amorphous GaZnO_x (Ga/Zn = 2/1), O atom (bonded to 2 Ga and 2 Zn at 1.83 to 2.49 Å), defect-free, melt-quenched sample 2
functional: HSE06 on r²SCAN geometries
remark: such values missed their lab check; a learned potential made the glass
quadrupole coupling C_Q of ¹⁷O: -4.10 MHz

wurtzite Al0.67Sc0.33N with Mg on 8.33% of the cation sites and O on 8.33% of the anion sites, stress-free, one quasi-random Al28Sc16Mg4N44O4 cell
functional: DFT-LDA
remark: the same calculation in r2SCAN+rVV10 missed its lab check
electromechanical coupling kt²: 33.2 %

a-Si3N4 slab terminated by NH2 (4.3 nm⁻²) and NH (4.3 nm⁻²), reaction [C4H11O3Si]* + Mo(CO)6 → [C4H11O3Si]Mo(CO)5* + CO at a full inhibitor layer of butyltrihydroxysilane (bound by Si(nBu)(OH)3 + NH2* → SiC4H11O3* + NH3; 3.4 per nm²), less one molecule per cell,, simulation cell cross-section 1.16 nm²
functional: ωB97M-V//r²SCAN+rVV10
remark: not checked against measurements; its edge-sharing tetrahedra may be unusually reactive; one patch of a glass that a learned potential made; the reference layer relaxed to a lower form; the separated products may be too high; the slab has a lower form
reaction energy (from the separated reactants to the separated products): 0.18 eV

gas-phase dissociation Hf(NMe2)(OEt) → Hf(NMe2) + OEt
functional: ωB97M-V//ωB97X-D3(BJ)
remark: not checked against measurements; a structure keeps a stray imaginary mode
bond dissociation energy at 0 K: 5.08 eV

amorphous InGaZnO4 with a low mass density of 5.53 g cm⁻³, O atom (bonded to 1 Ga and 2 Zn; 3.29 Å from the defect) at an O vacancy holding two H (charge 0; as two H on metals; the missing O was bonded to 1 Ga and 2 Zn; nearest metals Zn at 1.7 Å, Ga at 2.2 Å, Zn at 2.6 Å, Zn at 3.3 Å and Ga at 3.7 Å)
functional: r2SCAN meta-GGA
remark: such values missed their lab check; a learned potential made the glass; includes a lasting rearrangement of the glass
quadrupole coupling C_Q of ¹⁷O: 5.80 MHz
field-gradient asymmetry η: 0.40

Ag [Fm-3m], Sc on Ag's site at the top of the slip by 1/6[11-2] on (111)
functional: r2SCAN meta-GGA
remark: not checked against measurements
segregation energy (on the site nearest the fault plane, negative if bound): -0.006 eV
change in the fault energy per 1% of sites (estimated for a dilute random solution): 0.2 mJ/m²

wurtzite GaN alloyed with Li and Nb at 8.33% and 8.33% of the cation sites, respectively, fully relaxed, single Ga40Li4Nb4N48 SQS
functional: HSE06 on r²SCAN+rVV10 geometries
remark: this method missed its lab check
calculated band gap (counting any defect levels): 1.76 eV

the gas-phase addition WOF4 + SiH4 → W(SiH3)(OH)F4
functional: ωB97X-D3(BJ)
activation entropy at 298 K and 1 bar (from separated reactants, singlet path): -135.3 J/(mol K)
zero-point contribution to the activation enthalpy (from separated reactants, singlet path): -0.5 kJ/mol